CH₃CHC on Ir(111) / r²SCAN+rVV10//rev-vdW-DF2 (remark: the same calculation in rev-vdW-DF2 missed its lab check) / ΔEf [CH₄(g)/H₂(g) reference]: 1.87 eV
CH2CCH adsorbed on Al/Rh-terminated RhAl(110) / r²SCAN+rVV10//rev-vdW-DF2 (remark: the same calculation in rev-vdW-DF2 missed its lab check) / ΔEf [CH₄(g)/H₂(g) reference]: 3.54 eV
MoO₂(acac) adsorbed on the Mo(110) surface, acac: acetylacetonate / rev-vdW-DF2 (remark: this method missed its lab check) / formation energy w.r.t. Mo(s) + CH₄(g) + H₂O(g) + H₂(g): 0.49 eV
CH₂C(CH₂)CH₂O on Ru(101̄1) / RPBE//rev-vdW-DF2 (remark: the same calculation in rev-vdW-DF2 missed its lab check) / reaction energy to form it from the gases CH₄, H₂O and H₂: 4.59 eV